DFT results

Formula, Space group, System, Functional, CQ(⁶⁹Ga) [MHz], Asymmetry parameter of the electric-field-gradient (EFG) tensor, Site spin magnetisation (Voronoi-cell integration) [electrons], Ns↑ − Ns↓ in the atom's PAW sphere [electrons], p-orbital spin population in the atom's PAW sphere [electrons], d contribution to the site's PAW-sphere spin magnetisation [electrons]
wurtzite GaN, P63mc, "Fe_Ga–Zn_Ga center, charge -1, spin 5/2, about Cs symmetry, nucleus: Ga with 4 N at 1.94 to 1.95 Å, 3.19 Å from the atom with the most spin, mean of 2 alike, the lower in isotropic coupling's size of 2 such", DFT-HSE06, -1.87, 0.78, 0.008, 0.002, 0.004, 0.004
β-Ga2O3, "C2/m, monoclinic", "Tc atom occupying a Ga lattice site, charge +1, spin 3/2, on the Ga site with 6 O at a mean 2.00 Å, about Cs symmetry, nucleus: Ga with 4 O at 1.82 to 1.86 Å, 3.38 Å from the atom with the most spin, mean of 2 alike, the higher in isotropic coupling's size of 2 such", DFT-HSE06, 17.0, 0.01, 0.006, 0.003, 0.004, 0.002